crystal; case; functional; remark; result
Sn at the Σ3 (110) twist grain boundary in bcc Mo; substituting for Mo, 2.37 solute atoms per nm²; PBEsol + Landauer transport; "the same calculation in r2SCAN missed its lab check on pure metals' clean boundaries; may not be converged"; "ΔRA relative to the clean boundary 0.236 fΩ m²; AR 0.977 fΩ m²; mean electron reflection probability 53.9 %; Landauer conductance divided by cross-sectional area 0.5519 ×10¹⁵ S/m²"
N interstitial at the asymmetric 70° (10 6̄ 4̄ 1)/(8 6̄ 2̄ 9̄) grain boundary in hcp Ru; MLIP stability rank 92/130 (rank 1 most stable), solute coverage 0.99 atoms/nm²; PBEsol + Landauer transport; the same calculation in r2SCAN missed its lab check on pure metals' clean boundaries; "ΔRA relative to the clean boundary 0.088 fΩ m²; AR 0.851 fΩ m²; mean electron reflectance with the (10 6̄ 4̄ 1) grain as the incident side 54.4 %; mean electron reflectance with the (8 6̄ 2̄ 9̄) grain as the incident side 60.0 %; Landauer conductance divided by cross-sectional area 0.6722 ×10¹⁵ S/m²"
N solute at the Cu Σ5(210)[001] STGB (fcc); at interstitial sites, 7.0 atoms nm⁻² of solute; r2SCAN + Landauer transport; this method missed its lab check on pure metals' clean boundaries; "ΔRA relative to the clean boundary 1.26 fΩ m²; AR 1.40 fΩ m²; mean electron reflection probability 61.9 %; Landauer conductance divided by cross-sectional area 0.4418 ×10¹⁵ S/m²"